Calculated properties

Within PBEsol+DMFT at 600 K with no 4f levels on trivalent Ce, orthorhombic CeO3V (Pnma, #62) is found to have a smaller of the magnetic-ion shares of the valence and conduction band edge states in DMFT, taken as 0 when no gap exists or a wide band sets it of 83 %.
Within DFT-LDA, Mg14AlBi (P-6m2) is found to have a density ρ of 2.77 g cm⁻³, an energy relative to competing phases of 27 meV/atom and an electronic density of states at the Fermi level N(E_F) of 0.39 per eV per atom.